Calculated properties

crystal & symmetry & case & method & remark & result \\
\hline
Cu$_2$CdGeTe$_3$Se & Cm & - & r2SCAN+rVV10 & - & theoretical band gap 0.11 eV \\
Cu$_3$Te$_2$(100) & P2$_1$/m & - & r²SCAN & - & adsorption energy of H by r2SCAN 0.717 eV; adsorption energy of CO by r2SCAN -0.56 eV; adsorption energy of H less that of CO by r2SCAN 1.27 eV \\
SrCa$_2$P$_2$ & Pnma & - & r2SCAN+rVV10 & - & formation energy -1.31 eV per atom \\
Sc$_2$Pt$_3$Si$_2$ & Pbam & - & r²SCAN & - & formation energy -1.27 eV per atom \\
HfZrAs & Pnnm & - & r²SCAN & - & magnetic moment 0.00 μB per atom \\
L21 ThAu$_2$In & - & - & PET-OMat, on slabs that it relaxed and DFT didn't & - & mean surface energy of the equilibrium shape, from slabs that a learned potential alone relaxed 0.954 J/m²; share of the equilibrium shape on its main form of face, from slabs that a learned potential alone relaxed 47 %; flatness of the equilibrium shape, from slabs that a learned potential alone relaxed 1; elongation of the equilibrium shape, from slabs that a learned potential alone relaxed 1; sphericity of the equilibrium shape, from slabs that a learned potential alone relaxed 0.96 \\
Hf$_{15}$VO$_{32}$ & Cm & - & HSEsol & the magnetic order is undecided & magnetic moment 0.02 μB per atom \\
Mn$_2$HfSe$_6$ & P$\bar{3}$m1 & - & r2SCAN+rVV10 & the magnetic order is undecided & magnetic moment 0.67 μB per atom \\
YbSn & P4/mmm & - & r²SCAN & - & shear modulus 30 GPa; Young's modulus 75 GPa \\
orthorhombic Ba$_2$In$_2$O$_5$ & - & - & r²SCAN & - & bulk modulus 103 GPa \\
Ca$_{16}$CoSi$_7$O$_{32}$ & P1 & - & r2SCAN0 & - & theoretical band gap 4.51 eV \\
RuIn$_3$ & P4$_2$/mnm & - & r²SCAN & - & energy of the cheapest swap of two unlike atoms 3.97 eV \\
Ti$_8$C$_3$N$_2$ & C2/m & Fe interstitial & r²SCAN & - & binding energy of one added Fe atom -3.45 eV; volume that one added Fe atom takes up 11.9 Å³; change of the cell's net moment with one Fe atom added 0.00 μB \\
TmCoGe & Pnma & - & GGA-PBEsol & - & density 10.25 g/cm³; states at Fermi level 0.59 per eV per atom \\
La$_5$Bi$_4$Te(010) & Immm & - & r²SCAN & - & adsorption energy of whole H2O in r2SCAN -0.77 eV \\
CaTi$_2$Rh$_3$ & P4/mmm & - & GGA-PBEsol & - & shear modulus 54 GPa; Young's modulus 141 GPa \\